Simulation summary

chalcopyrite AgInS2 (space group I-42d), Tl substituting for In, 1 in 8 | PBEsol | calculated gap between filled and empty levels: 0.121 eV
In4GaBAs6 (space group P1), Ge_B, 1 in 4 | r²SCAN+D3(BJ)-ATM | calculated gap between filled and empty levels: 0.000 eV
Ga5AlP2As4 (space group Pmm2), neutral As-on-Ga antisite (site 4 of 5), 24-atom cell | r2SCAN | calculated gap between filled and empty levels: 0.000 eV
In6PAs2Sb3 (space group Cm) | HSE06 | calculated gap between filled and empty levels: 0.028 eV
SrIn2P2 (space group R-3m), Cd substituting for In, 1 in 14 | PBEsol | calculated gap between filled and empty levels: 0.000 eV
Sn2HgSe3 (space group C2/c), As_Se (4-fold site), 1 in 12 | PBEsol | calculated gap between filled and empty levels: 0.000 eV
rock-salt ScN (space group Fm-3m) | rVV10 | calculated gap between filled and empty levels: 0.026 eV
ordered Cd0.25Hg0.75Te (space group R3m) | PBEsol+D3 | calculated gap between filled and empty levels: 0.000 eV
ordered CdSe0.75Te0.25 (space group P3m1), P_Se (site 1 of 6), 1 in 18 | HSE06 | calculated gap between filled and empty levels: 0.000 eV
VPt2SSe5, neutral Se vacancy (site 5 of 5) in a sheet, 27-atom cell | GAM | calculated gap between filled and empty levels: 0.151 eV
GeSe2 (space group Fdd2), Re_Ge (site 1 of 2), 1 in 12 | PBEsol | calculated gap between filled and empty levels: 0.142 eV
Na2FeSe2 (space group Ibam), V_Se^{×}, 30-atom cell | PBEsol (remark: not the ground state) | calculated gap between filled and empty levels: 0.159 eV